Simulation summary

MgTiNi4 (space group F-43m) by DFT-r2SCAN -> bulk modulus B0 172 GPa
LaPdInGa2 (space group Imm2), +4.5% biaxial strain in the (100) plane by vdW-DF-C09 -> N(E) within ~0.2 eV of EF 0.591 states/eV per atom
tetragonal ZrZnO₃ (space group I4/mcm) by BLYP -> formation enthalpy -2.44 eV/atom
tetragonal As₂O₂Te (space group I4/mmm) by DFT-HSE06 -> frequency of the lowest Γ-point optical mode (negative values denote imaginary frequencies) -258.4 1/cm
orthorhombic IrPO₂F₆ (space group Cmmm) by r2SCAN+D3(BJ) (remark: doubtful) -> harmonic average of the effective mass of holes over crystal directions 5.363 m_e
Ruddlesden–Popper K3Cd2F7 (space group I4/mmm) by DFT-PBEsol -> electron effective mass 0.53 m_e
high-temperature BaSiO₃, (100) plane strained biaxially by -3.6% by M05 -> computed Eg^dir 7.984 eV
Hf2Co3Si (space group P63/mmc) by DFT-PBEsol -> volume per atom 13.2 Å³/atom
orthorhombic CrTiSb (space group Pnma) by DFT-r2SCAN (remark: doubtful) -> formation enthalpy -0.27 eV/atom
trigonal InCuRbF₆ (space group P-31m) by DFT-PBEsol -> volume per atom 17.9 Å³/atom
TiGaH6 (space group R-3m) by DFT (LDA) -> N(E) within ~0.2 eV of EF 0.170 states/eV per atom, GH 66.78 GPa, polycrystalline Young's modulus (Hill) 169.1 GPa, Poisson's ratio (Voigt–Reuss–Hill average) 0.266, longitudinal wave velocity of the polycrystalline aggregate 7.079 km s⁻¹, S-wave velocity of the polycrystalline material 3.998 km s⁻¹
monoclinic TaHf₃S₂Te₅Se (space group Pm), (010) plane strained biaxially by -3% by MS-B86bl -> computed band gap Eg 0.00 eV
hexagonal In₄AuNi₇ (space group P-6m2) by PBEsol+SOC -> N(E) within ~0.4 eV of EF 0.767 states/eV per atom
orthorhombic AlGaPAs (space group Pmm2), (100) plane strained biaxially by +0.75% by DFT-PBEsol -> computed band gap Eg 1.06 eV
monoclinic PdPtFe₆ (space group Cm) by DFT-r2SCAN -> N(E) within ~0.4 eV of EF 0.705 states/eV per atom, electron spin polarization in an energy window around EF -62.50 %, maximum spin magnetic moment on a single atom 3.110 μB
triclinic C₁₀H₂F₄O₂Te (space group P-1) by r2SCAN+D4 (remark: doubtful: it includes the strain energy of another functional's geometry) -> formation enthalpy -0.42 eV/atom
trigonal Zn₄Mg₃CdSe₈ (space group P3m1) by PET-OMAD-S (machine-learned potential) -> formation enthalpy -0.85 eV/atom
cubic UK₂Br₆ (space group Fm-3m) by LDA+U -> maximum spin magnetic moment on a single atom 2.103 μB
tetragonal SnRh₂Np₂ (space group P4/mbm) by TASK -> N(E) within ~0.2 eV of EF 1.091 states/eV per atom, electron spin polarization in an energy window around EF 70.20 %, maximum spin magnetic moment on a single atom 3.861 μB
orthorhombic Pd₆CoFe₅ (space group Immm) by EAM (force field) -> GH 56.13 GPa, polycrystalline Young's modulus (Hill) 152.5 GPa, Poisson's ratio (Voigt–Reuss–Hill average) 0.358, longitudinal wave velocity of the polycrystalline aggregate 5.002 km s⁻¹, S-wave velocity of the polycrystalline material 2.352 km s⁻¹, θD^el 332.5 K
C6H16CoN10O8 (space group P-1) by r2SCAN0 -> magnetic moment per atom 0.07 μ_B/atom
cubic PtCr₃ (space group Pm-3m) by SevenNet-l3i5 (machine-learned potential) -> frequency of the lowest Γ-point optical mode (negative values denote imaginary frequencies) -65.57 1/cm
InGaS3 (space group P61), -3% uniaxial strain along [0001] by DFT-r2SCAN -> volume per atom 23.6 Å³/atom
rhombohedral WN₂ (space group R-3m) by DFT-r2SCAN -> average distance from each atom to its closest neighbor 2.094 Å, lattice constant a 3.324 Å, lattice parameter c 9.185 Å, average of the 3 shortest interatomic distances from the N site 2.094 Å